DFT results

Compound	Space group	Functional	Effective mass of electrons [m₀]
Cu$_{2}$FeO$_{2}$(BO$_{3}$)	No. 14	r2SCAN+U	19.00
Na2NpO4	Pbam	r²SCAN	5.80
ordered Rb$_{0.5}$K$_{0.5}$Br	No. 166	r2SCAN+rVV10	0.39
SrIr$_{4}$In$_{2}$Ge$_{4}$	No. 121	r²SCAN	0.94